Relaxed structures from a DFT study of a Si vacancy near the interface of SiO2 on Si(111)

They can include metastable forms and reference structures, such as a clean host or a free molecule. Learned potentials proposed many of the starting structures, and made any amorphous part.

A periodic cell (H6O85Si181, charge +2), relaxed in r2SCAN:
272
Lattice="11.5491 0 0 0 13.3358 0 -0.2515 0.7446 30.4363" pbc="T T T"
Si 7.581 0.16 0.616
Si 9.512 3.593 0.589
Si 11.404 0.247 0.694
Si 3.754 0.351 0.73
Si 1.953 3.412 0.676
Si 0.029 6.858 0.705
Si 3.756 6.896 0.732
Si 1.83 10.238 0.692
Si 9.559 10.218 0.66
Si 5.594 10.31 0.658
Si 5.662 3.564 0.787
Si 7.616 6.825 0.839
Si 7.566 9.134 1.345
Si 7.621 2.417 1.386
Si 11.454 2.479 1.415
Si 1.827 12.484 1.406
Si 1.893 5.673 1.458
Si 9.606 5.778 1.489
Si 3.739 9.124 1.49
Si 11.473 9.095 1.461
Si 9.509 12.431 1.462
Si 5.645 12.493 1.484
Si 5.66 5.777 1.568
Si 3.805 2.462 1.708
Si 7.588 9.116 3.743
Si 7.613 2.425 3.772
Si 11.451 2.46 3.794
Si 1.851 5.73 3.826
Si 9.565 5.765 3.84
Si 3.751 9.113 3.84
Si 11.453 9.097 3.815
Si 9.514 12.437 3.814
Si 1.821 12.457 3.784
Si 5.658 12.458 3.838
Si 5.665 5.777 3.899
Si 3.763 2.444 4.002
Si 1.8 1.323 4.632
Si 9.531 1.33 4.585
Si 7.617 4.651 4.587
Si 11.471 4.656 4.641
Si 1.828 7.972 4.591
Si 5.683 8.015 4.62
Si 9.51 8.005 4.587
Si 3.731 11.342 4.616
Si 7.586 11.321 4.585
Si 11.449 11.329 4.581
Si 5.708 1.325 4.653
Si 3.754 4.671 4.707
Si 9.521 1.326 6.948
Si 7.606 4.658 6.947
Si 7.592 11.313 6.946
Si 11.443 11.322 6.941
Si 1.802 1.314 6.991
Si 5.688 1.315 6.995
Si 3.754 4.662 7.042
Si 11.457 4.663 6.992
Si 1.829 7.979 6.952
Si 5.68 8.005 6.98
Si 9.516 7.996 6.961
Si 3.735 11.331 6.979
Si 7.605 0.194 7.737
Si 9.52 3.55 7.737
Si 1.805 10.201 7.739
Si 3.742 0.217 7.773
Si 11.424 0.198 7.754
Si 1.815 3.538 7.783
Si 5.695 3.54 7.76
Si 3.752 6.889 7.776
Si 7.596 6.878 7.761
Si 11.448 6.895 7.759
Si 5.667 10.225 7.766
Si 9.52 10.223 7.751
Si 5.692 3.539 10.111
Si 1.831 3.553 10.14
Si 9.504 3.566 10.085
Si 3.754 6.875 10.129
Si 7.595 6.878 10.129
Si 11.452 6.898 10.125
Si 1.795 10.191 10.096
Si 5.664 10.22 10.126
Si 9.52 10.213 10.12
Si 3.736 13.546 10.141
Si 7.588 13.524 10.082
Si 11.419 13.519 10.108
Si 11.402 2.423 10.843
Si 7.619 2.396 10.881
Si 3.764 2.45 10.911
Si 5.672 5.743 10.921
Si 1.821 5.773 10.93
Si 9.534 5.785 10.901
Si 3.726 9.102 10.881
Si 7.598 9.112 10.905
Si 1.798 12.407 10.878
Si 5.669 12.44 10.927
Si 9.485 12.445 10.939
Si 11.423 9.113 10.962
Si 7.71 2.312 13.211
Si -0.058 2.472 13.151
Si 3.72 9.073 13.219
Si 1.783 12.371 13.224
Si 3.782 2.496 13.26
Si 5.696 5.687 13.279
Si 1.835 5.772 13.289
Si 9.552 5.794 13.256
Si 7.608 9.107 13.26
Si 11.379 9.141 13.345
Si 5.639 12.438 13.294
Si 9.42 12.533 13.284
Si 1.831 1.276 13.875
Si 5.673 7.964 13.94
Si 7.704 4.551 13.969
Si 3.724 11.285 14.029
Si 5.726 1.344 14.062
Si -0.111 4.642 14.075
Si 1.802 8.011 14.088
Si 7.546 11.324 14.14
Si 11.345 11.427 14.108
Si 3.748 4.685 14.202
Si 9.473 7.985 14.177
Si 1.839 1.313 16.161
Si 5.64 7.996 16.249
Si 7.675 4.619 16.286
Si 5.627 1.394 16.43
Si -0.045 4.642 16.431
Si 1.821 7.978 16.444
Si 3.686 11.295 16.371
Si 11.339 11.338 16.474
Si 3.751 4.703 16.639
Si 9.443 7.92 16.587
Si 7.502 11.212 16.553
Si 7.565 13.527 16.859
Si 1.729 10.222 17.128
Si 3.71 13.527 17.062
Si 9.521 1.332 17.155
Si 1.822 3.413 17.194
Si 5.777 3.63 17.205
Si 7.402 6.775 17.16
Si -0.092 6.865 17.245
Si 3.812 7.018 17.329
Si 5.495 10.102 17.272
Si 0.078 13.547 17.263
Si 9.573 3.705 17.381
Si 9.463 10.155 17.357
O 8.323 0.669 18.422
H 3.659 13.566 18.544
O 6.837 6.475 18.697
O 1.639 2.941 18.774
O 6.106 3.873 18.807
O 1.652 10.296 18.757
O 0.656 13.738 18.8
O 4.101 7.418 18.922
O 5.226 9.815 18.886
O 9.747 3.992 18.991
O 9.471 10.095 19.009
Si 0.153 6.8 19.59
Si 1.301 1.628 19.665
Si 6.503 5.2 19.672
Si 4.534 8.692 19.875
H 1.193 5.809 19.95
Si 8.235 13.548 20.038
O 0.604 8.279 20.123
O 7.982 11.964 20.068
O 10.249 6.309 20.2
Si 1.62 9.55 20.188
Si 9.469 4.881 20.333
O 2.595 1.073 20.439
Si 8.857 10.621 20.415
O 7.873 4.977 20.478
O 9.657 0.595 20.595
O 3.15 9.177 20.553
O 7.085 1.064 20.727
O 5.263 5.413 20.687
O 0.225 2.026 20.795
O 5.573 8.44 21.108
O 7.897 9.539 21.099
O 1.1 10.631 21.249
O 10.039 10.97 21.438
Si 10.829 1.001 21.616
O 4.763 1.401 21.698
O 9.952 4.144 21.655
Si 3.186 1.502 21.88
O 0.061 12.982 21.974
Si 6.256 1.067 22.125
Si 6.656 9.194 22.083
Si -0.073 11.372 22.053
O 2.741 3.016 22.237
Si 5.209 5.567 22.303
O 1.455 6.922 22.613
O 6.683 6.101 22.672
O 6.006 10.509 22.743
O 4.004 6.559 22.764
O 6.405 12.981 22.816
O 10.27 1.849 22.868
Si 10.491 3.462 22.999
H 0.64 7.248 23.002
O 5.119 4.156 23.086
O 2.679 13.874 23.08
O 6.797 2.167 23.163
O 0.48 3.829 23.159
O 7.203 8.406 23.403
Si 1.998 3.571 23.573
Si 2.631 6.47 23.64
O 0.026 10.917 23.582
Si 6.157 11.729 23.785
Si 7.073 6.911 24.003
Si 6.063 3.288 24.068
O 2.579 4.941 24.132
O 9.777 4.033 24.305
Si 2.121 0.893 24.576
O 8.456 6.349 24.655
O 4.827 11.852 24.668
O 0.588 13.77 24.679
O 2.155 2.49 24.759
O 7.243 4.09 24.793
O 7.403 11.668 24.824
O 2.384 11.055 24.896
H 9.779 13.005 24.898
O 5.824 6.676 25.032
O 2.461 7.294 25.025
Si 0.806 10.702 24.977
Si 8.647 4.795 25.137
O 5.107 2.699 25.241
O 0.674 9.148 25.329
Si 3.53 11.946 25.609
Si 11.024 13.103 25.654
O 3.039 13.488 25.673
Si 1.519 8.026 26.114
O 0.094 11.652 26.074
Si 7.58 11.943 26.414
Si 5.707 6.234 26.597
O 9.01 4.679 26.701
Si 5.054 3.155 26.809
O 7.526 13.515 26.795
O 5.674 4.651 26.893
O 0.374 7.172 26.91
O 8.986 11.286 26.883
O 10.8 0.675 26.959
O 3.836 11.467 27.121
O 4.36 6.81 27.243
O 7.044 6.886 27.188
O 6.409 11.204 27.214
O 2.486 8.643 27.255
O 3.583 3.173 27.455
O 5.9 2.085 27.663
O 8.457 2.394 27.838
O 10.653 9.365 27.81
Si 7.285 1.313 27.927
O 1.483 1.72 27.916
O 10.891 3.175 27.866
Si 9.367 3.71 27.942
Si 3.788 8.084 28.033
O 4.922 9.225 28.039
Si 5.059 10.829 27.97
Si -0.117 1.658 28.058
O 9.499 7.024 28.064
Si 10.931 7.773 28.051
Si 9.307 10.235 28.066
O 8.07 9.183 28.156
Si 7.989 7.571 28.265
Si 2.66 2.565 28.625
O 9.15 4.436 29.375
O 7.268 14.016 29.416
O 11.014 1.048 29.494
O 2.013 3.776 29.521
O 0.032 7.563 29.513
O 3.42 7.641 29.53
O 9.411 11.055 29.453
O 5.105 11.363 29.488
O 3.49 1.519 29.564
H 1.593 10.936 29.636
H 5.257 4.331 29.74
O 7.314 7.212 29.674

A periodic cell (H6O85Si181, charge +2), relaxed in r2SCAN:
272
Lattice="11.5491 0 0 0 13.3358 0 -0.2515 0.7446 30.4363" pbc="T T T"
Si 9.528 3.644 0.538
Si 7.596 0.222 0.63
Si 11.421 0.304 0.68
Si 1.946 3.468 0.732
Si 0.022 6.916 0.724
Si 3.737 6.951 0.725
Si 1.84 10.301 0.698
Si 9.575 10.283 0.652
Si 5.594 10.362 0.674
Si 3.771 0.414 0.773
Si 5.661 3.623 0.808
Si 7.605 6.876 0.834
Si 7.581 9.198 1.346
Si 7.637 2.485 1.385
Si 11.446 2.531 1.435
Si 1.839 12.546 1.422
Si 1.889 5.733 1.498
Si 9.601 5.825 1.475
Si 3.743 9.178 1.501
Si 11.485 9.16 1.471
Si 5.666 12.549 1.506
Si 9.529 12.495 1.471
Si 5.65 5.84 1.575
Si 3.817 2.525 1.754
Si 7.63 2.5 3.779
Si 11.452 2.522 3.817
Si 9.569 5.832 3.831
Si 3.761 9.184 3.846
Si 7.604 9.206 3.756
Si 11.462 9.172 3.82
Si 1.833 12.528 3.797
Si 9.53 12.513 3.827
Si 1.857 5.796 3.862
Si 5.671 5.852 3.907
Si 5.678 12.53 3.86
Si 3.779 2.515 4.045
Si 9.536 1.399 4.621
Si 7.628 4.723 4.6
Si 1.839 8.048 4.596
Si 5.701 8.095 4.621
Si 9.521 8.075 4.585
Si 3.747 11.414 4.625
Si 7.609 11.416 4.636
Si 11.465 11.403 4.598
Si 1.81 1.392 4.658
Si 5.737 1.396 4.684
Si 3.775 4.745 4.743
Si 11.466 4.72 4.663
Si 1.839 8.066 6.945
Si 1.816 1.391 7.016
Si 5.714 1.4 7.036
Si 9.53 1.407 6.992
Si 7.623 4.741 6.966
Si 11.457 4.734 7.019
Si 5.701 8.094 6.975
Si 9.527 8.082 6.956
Si 3.754 11.413 6.986
Si 7.615 11.442 7.02
Si 11.457 11.406 6.957
Si 3.771 4.746 7.075
Si 11.464 6.976 7.749
Si 1.824 10.283 7.743
Si 3.763 0.296 7.792
Si 11.441 0.276 7.79
Si 1.83 3.62 7.795
Si 5.727 3.621 7.798
Si 9.516 3.618 7.792
Si 3.767 6.987 7.764
Si 7.612 6.967 7.763
Si 5.691 10.312 7.77
Si 9.539 10.302 7.766
Si 7.627 0.339 7.883
Si 11.437 0.276 10.147
Si 1.828 3.635 10.136
Si -0.06 6.992 10.103
Si 3.752 6.993 10.102
Si 7.611 6.969 10.126
Si 1.816 10.282 10.096
Si 5.701 10.31 10.121
Si 9.535 10.31 10.129
Si 3.761 0.297 10.16
Si 5.716 3.654 10.161
Si 9.521 3.651 10.164
Si 7.614 0.413 10.299
Si 3.776 2.548 10.888
Si 11.444 2.507 10.888
Si 1.851 5.861 10.912
Si 5.654 5.873 10.89
Si 9.573 5.887 10.865
Si 3.755 9.207 10.876
Si 7.623 9.195 10.915
Si 1.823 12.487 10.887
Si 5.7 12.525 10.938
Si 11.449 9.19 10.95
Si 9.509 12.524 10.975
Si 7.611 2.695 11.215
Si -0.087 2.489 13.221
Si 3.793 2.583 13.23
Si 5.689 5.753 13.234
Si 9.554 5.777 13.193
Si 3.759 9.123 13.207
Si 1.817 12.416 13.228
Si 1.864 5.825 13.27
Si 11.423 9.111 13.321
Si 7.632 9.15 13.273
Si 5.709 12.439 13.288
Si 9.471 12.465 13.334
Si 7.647 4.459 13.661
Si 1.885 1.332 13.871
Si 5.705 8.009 13.945
Si 5.571 1.313 14.05
Si -0.059 4.7 14.023
Si 1.859 8.041 14.074
Si 9.487 7.966 14.126
Si 3.754 11.326 14.05
Si 11.421 11.363 14.104
Si 9.736 1.271 14.206
Si 3.765 4.749 14.202
Si 7.584 11.324 14.224
Si 7.679 4.524 16.048
Si 1.944 1.326 16.145
Si 5.767 1.392 16.346
Si 5.69 8.009 16.252
Si -0.018 4.693 16.364
Si 1.885 8.014 16.427
Si 3.747 11.314 16.391
Si 9.618 1.372 16.539
Si 9.481 7.885 16.506
Si 11.364 11.319 16.451
Si 3.771 4.712 16.645
Si 7.553 11.29 16.641
Si 7.454 6.7 17.038
Si 3.82 13.562 17.021
Si 5.808 3.613 17.131
Si 1.769 10.253 17.131
Si 0.104 13.575 17.095
Si 1.81 3.436 17.17
Si 9.606 3.667 17.203
Si -0.033 6.899 17.186
Si 7.628 13.596 17.197
Si 3.863 7.028 17.328
Si 5.564 10.118 17.296
Si 9.484 10.097 17.329
H 3.847 13.671 18.501
O 6.951 6.337 18.582
O 1.503 2.984 18.736
O 6.185 3.804 18.728
O 0.562 13.765 18.666
O 7.419 0.525 18.806
O 9.679 3.936 18.829
O 1.645 10.315 18.755
O 4.161 7.415 18.92
O 5.24 9.825 18.899
O 9.555 9.869 18.965
Si 0.162 6.813 19.526
Si 1.204 1.62 19.573
Si 6.575 5.117 19.617
H 1.204 5.83 19.899
Si 4.538 8.703 19.878
O 10.239 6.272 20.036
O 8.01 11.652 20.023
O 0.586 8.284 20.11
Si 9.513 4.817 20.202
Si 1.607 9.553 20.179
Si 8.035 13.257 20.168
O 2.562 1.09 20.257
Si 8.909 10.354 20.375
O 9.539 13.797 20.35
O 7.923 4.894 20.47
O 3.133 9.159 20.526
O 5.322 5.36 20.62
O 0.13 1.897 20.732
O 5.534 8.476 21.146
O 7.979 9.233 21.059
O 1.121 10.635 21.259
O 10.058 10.719 21.421
O 7.195 13.723 21.425
Si 10.636 0.89 21.455
O 4.783 1.38 21.533
O 10.155 4.131 21.49
Si 3.187 1.457 21.701
O -0.15 12.897 21.947
Si -0.123 11.286 22.043
O 2.729 2.954 22.125
Si 6.705 9.167 22.063
Si 5.191 5.512 22.239
Si 6.034 0.863 22.404
O 6.625 6.124 22.645
O 1.375 6.812 22.584
O 6.3 10.646 22.582
O 10.017 1.783 22.661
O 3.928 6.434 22.703
O 2.653 13.765 22.84
Si 10.442 3.349 22.867
O 5.134 4.101 23.027
H 0.591 7.198 22.981
O 0.436 3.437 23.236
O 5.556 12.99 23.332
O 6.623 2.011 23.357
Si 2.002 3.385 23.519
O 7.081 8.424 23.467
Si 2.558 6.338 23.594
O -0.025 10.838 23.574
Si 6.031 11.564 23.886
Si 7.005 6.898 24
Si 5.998 3.278 24.116
O 9.696 4.046 24.099
O 2.473 4.804 24.066
Si 2.271 0.696 24.404
O 8.409 6.343 24.613
O 2.353 2.288 24.651
O 0.747 13.597 24.664
O 7.222 4.069 24.781
O 4.817 11.027 24.799
O 7.334 11.742 24.845
O 2.292 10.867 24.934
H 9.858 13.072 24.872
Si 8.638 4.78 25.046
O 5.778 6.607 25.042
O 2.384 7.152 24.996
Si 0.71 10.577 24.98
O 5.02 2.859 25.332
O 0.571 9.014 25.306
O 3.304 13.233 25.354
Si 3.54 11.646 25.576
Si 11.107 13.061 25.629
Si 1.481 7.933 26.087
O 0.021 11.556 26.068
Si 7.543 11.976 26.438
O 9.083 4.67 26.598
Si 5.731 6.264 26.631
O 7.531 13.545 26.825
Si 5.081 3.251 26.9
O 8.947 11.297 26.883
O 10.941 13.986 26.935
O 5.8 4.7 27.024
O 0.361 7.123 26.966
O 7.042 7.029 27.148
O 2.485 8.6 27.174
O 3.756 11.425 27.17
O 4.37 6.799 27.285
O 6.369 11.258 27.257
O 3.621 3.324 27.57
O 5.898 2.115 27.697
O 8.466 2.433 27.805
O 10.923 3.172 27.797
O 10.641 9.375 27.801
Si 7.294 1.356 27.937
O 1.552 1.777 27.933
Si 9.407 3.729 27.875
Si -0.049 1.675 28.031
Si 3.763 8.088 28.022
Si 5.02 10.837 27.996
O 9.474 7.052 28.094
Si 10.917 7.784 28.069
O 4.9 9.229 28.066
Si 9.318 10.277 28.078
Si 7.974 7.631 28.284
O 8.076 9.243 28.253
Si 2.683 2.649 28.683
O 9.209 4.457 29.321
O 7.303 0.741 29.435
O 9.47 11.124 29.449
O 11.055 1.101 29.479
O 0.02 7.61 29.535
O 3.352 7.685 29.526
O 5.071 11.388 29.51
O 3.519 1.604 29.617
O 1.986 3.829 29.579
H 1.603 11.004 29.643
O 7.275 7.231 29.674
H 5.24 4.386 29.765

A periodic cell (H6O85Si181, charge +2), relaxed in r2SCAN:
272
Lattice="11.5491 0 0 0 13.3358 0 -0.2515 0.7446 30.4363" pbc="T T T"
Si 9.548 3.622 0.544
Si 7.622 0.195 0.635
Si 11.444 0.28 0.68
Si 1.964 3.443 0.729
Si 0.035 6.893 0.718
Si 3.755 6.927 0.724
Si 1.86 10.269 0.703
Si 5.611 10.331 0.674
Si 9.594 10.255 0.656
Si 3.787 0.382 0.766
Si 5.68 3.594 0.805
Si 7.619 6.847 0.83
Si 7.597 9.162 1.33
Si 7.654 2.457 1.378
Si 11.464 2.503 1.429
Si 1.856 12.514 1.418
Si 1.903 5.709 1.474
Si 9.614 5.803 1.469
Si 3.76 9.149 1.504
Si 11.5 9.131 1.471
Si 5.684 12.519 1.492
Si 9.552 12.465 1.468
Si 5.663 5.811 1.564
Si 3.833 2.49 1.747
Si 7.627 9.151 3.735
Si 7.658 2.468 3.771
Si 11.484 2.489 3.805
Si 1.883 5.765 3.835
Si 9.596 5.796 3.824
Si 3.785 9.145 3.849
Si 11.49 9.132 3.823
Si 1.861 12.491 3.795
Si 5.702 12.492 3.846
Si 9.56 12.473 3.822
Si 5.695 5.816 3.895
Si 3.808 2.48 4.038
Si 1.835 1.354 4.645
Si 9.566 1.362 4.597
Si 7.651 4.693 4.585
Si 11.499 4.689 4.633
Si 1.864 8.006 4.597
Si 9.546 8.038 4.578
Si 5.723 8.053 4.616
Si 3.773 11.376 4.618
Si 7.632 11.356 4.588
Si 11.491 11.363 4.593
Si 5.765 1.355 4.672
Si 3.791 4.714 4.715
Si 7.655 4.701 6.946
Si 1.862 1.36 7.007
Si 5.749 1.358 7.023
Si 9.571 1.368 6.966
Si -0.047 4.695 6.98
Si 3.799 4.708 7.041
Si 1.872 8.015 6.951
Si 5.727 8.045 6.973
Si 9.56 8.025 6.956
Si -0.053 11.359 6.957
Si 3.785 11.37 6.979
Si 7.642 11.352 6.958
Si 9.568 3.592 7.742
Si -0.055 6.923 7.746
Si 1.86 10.235 7.739
Si 9.569 10.256 7.741
Si 7.676 0.223 7.774
Si 11.473 0.236 7.758
Si 3.799 0.253 7.78
Si 1.865 3.587 7.781
Si 5.744 3.593 7.761
Si 3.8 6.935 7.772
Si 7.638 6.92 7.763
Si 5.714 10.262 7.762
Si -0.019 0.262 10.136
Si 3.811 0.266 10.146
Si 1.879 3.593 10.126
Si 5.75 3.593 10.104
Si 9.574 3.598 10.089
Si -0.039 6.913 10.105
Si 3.804 6.922 10.12
Si 7.644 6.919 10.13
Si 1.855 10.228 10.092
Si 9.584 10.222 10.135
Si 5.716 10.258 10.119
Si 7.659 13.572 10.161
Si 9.611 12.459 10.818
Si -0.065 2.494 10.882
Si 3.821 2.513 10.893
Si 7.67 2.47 10.882
Si 1.885 5.812 10.918
Si 5.715 5.8 10.922
Si 9.584 5.82 10.885
Si -0.055 9.115 10.937
Si 3.785 9.143 10.882
Si 7.638 9.152 10.91
Si 1.886 12.44 10.876
Si 5.726 12.466 10.932
Si 7.671 2.409 13.22
Si -0.051 2.47 13.219
Si 3.818 2.559 13.235
Si 9.6 5.812 13.23
Si 3.77 9.142 13.22
Si 1.802 12.444 13.216
Si 1.882 5.829 13.277
Si 5.713 5.761 13.283
Si 7.669 9.139 13.268
Si 11.423 9.156 13.307
Si 5.696 12.525 13.289
Si 1.913 1.363 13.858
Si 5.71 1.422 14.047
Si -0.04 4.699 14.046
Si 7.707 4.66 13.966
Si 5.705 8.031 13.986
Si 11.379 11.404 14.02
Si 1.861 8.06 14.07
Si 3.763 11.334 14.056
Si 9.602 1.472 14.16
Si 3.776 4.743 14.214
Si 9.526 7.99 14.155
Si 7.393 11.236 14.293
Si 1.92 1.34 16.14
Si 7.686 4.641 16.273
Si 5.686 8.018 16.297
Si 5.695 1.412 16.382
Si -0.018 4.704 16.388
Si 1.867 8.03 16.417
Si 3.71 11.347 16.391
Si 11.315 11.376 16.375
Si 9.595 1.389 16.513
Si 9.473 7.921 16.546
Si 3.761 4.728 16.661
Si 7.53 11.323 16.653
Si 1.725 10.272 17.081
Si 0.065 13.613 17.081
Si 3.785 13.584 17.06
Si 1.807 3.439 17.182
Si 5.79 3.636 17.188
Si 7.445 6.772 17.197
Si -0.042 6.916 17.196
Si 7.584 13.652 17.188
Si 9.615 3.691 17.266
Si 3.835 7.047 17.346
Si 5.508 10.13 17.305
Si 9.482 10.134 17.327
H 3.744 13.614 18.539
O 1.506 2.976 18.745
O 6.912 6.447 18.739
O 1.557 10.336 18.702
O 0.535 13.77 18.654
O 7.397 0.55 18.802
O 6.15 3.855 18.785
O 9.738 3.902 18.898
O 4.115 7.443 18.94
O 5.211 9.851 18.909
O 9.561 9.924 18.965
Si 0.142 6.836 19.535
Si 1.176 1.615 19.576
Si 6.558 5.151 19.69
H 1.18 5.858 19.928
Si 4.496 8.736 19.89
O 10.212 6.294 20.023
O 7.963 11.66 20
O 0.551 8.315 20.109
Si 1.553 9.6 20.144
Si 9.524 4.825 20.238
Si 8.008 13.264 20.156
O 2.518 1.07 20.28
O 9.518 13.781 20.335
Si 8.877 10.378 20.371
O 7.93 4.875 20.494
O 3.084 9.229 20.495
O 0.089 1.906 20.72
O 5.294 5.357 20.681
O 7.944 9.243 21.031
O 5.483 8.51 21.164
O 1.06 10.696 21.204
Si 10.59 0.909 21.45
O 10 10.755 21.444
O 7.177 13.723 21.42
O 4.763 1.377 21.526
O 10.195 4.201 21.541
Si 3.167 1.453 21.708
Si -0.165 11.316 22.042
O 11.35 12.928 21.983
O 2.715 2.955 22.124
Si 6.685 9.183 22.058
Si 5.166 5.518 22.295
Si 6.021 0.875 22.399
O 9.937 1.814 22.627
O 1.354 6.874 22.595
O 6.302 10.666 22.582
O 6.614 6.12 22.666
O 3.907 6.451 22.736
Si 10.429 3.352 22.888
O 2.652 13.766 22.859
H 0.593 7.3 22.997
O 5.094 4.121 23.102
O 6.62 2.04 23.324
O 0.42 3.325 23.271
O 5.558 13.011 23.347
Si 1.991 3.373 23.524
O 7.077 8.431 23.454
Si 2.524 6.359 23.601
O -0.016 10.832 23.558
Si 6.033 11.581 23.891
O 2.396 4.82 24.042
Si 7.004 6.91 24.009
Si 6.003 3.276 24.138
O 9.711 4.061 24.129
Si 2.286 0.708 24.426
O 8.408 6.355 24.625
O 2.4 2.3 24.662
O 0.758 13.625 24.688
O 7.231 4.074 24.784
O 4.819 11.034 24.798
O 7.339 11.747 24.847
O 2.293 10.875 24.931
H 9.867 13.086 24.859
O 5.775 6.622 25.047
O 2.38 7.155 25.011
Si 0.711 10.582 24.97
Si 8.64 4.792 25.062
O 0.573 9.02 25.302
O 5.066 2.805 25.365
O 3.312 13.236 25.373
Si 3.543 11.646 25.582
Si 11.108 13.071 25.628
Si 1.475 7.939 26.095
O 0.016 11.56 26.052
Si 7.544 11.978 26.44
O 9.081 4.674 26.614
Si 5.725 6.262 26.633
O 7.524 13.547 26.823
Si 5.1 3.235 26.924
O 8.946 11.298 26.89
O 10.927 13.979 26.942
O 5.798 4.697 27.017
O 0.354 7.122 26.959
O 7.036 7.026 27.15
O 2.478 8.601 27.185
O 3.757 11.413 27.173
O 4.358 6.787 27.282
O 6.369 11.256 27.254
O 3.633 3.302 27.573
O 5.921 2.125 27.753
O 8.488 2.421 27.803
O 10.937 3.169 27.796
O 10.639 9.369 27.791
O 1.559 1.76 27.916
Si 9.421 3.723 27.88
Si 7.314 1.348 27.951
Si -0.043 1.668 28.03
Si 3.763 8.082 28.02
O 4.909 9.214 28.046
Si 5.024 10.823 27.993
O 9.472 7.047 28.088
Si 10.913 7.78 28.065
Si 9.318 10.271 28.079
Si 7.973 7.624 28.283
O 8.075 9.237 28.255
Si 2.691 2.62 28.678
O 9.225 4.444 29.327
O 7.345 14.048 29.439
O 11.073 1.091 29.48
O 0.021 7.604 29.527
O 3.363 7.683 29.525
O 9.484 11.108 29.452
O 5.077 11.36 29.511
O 3.519 1.565 29.607
O 1.997 3.798 29.577
H 1.624 10.97 29.647
O 7.282 7.208 29.669
H 5.255 4.352 29.762
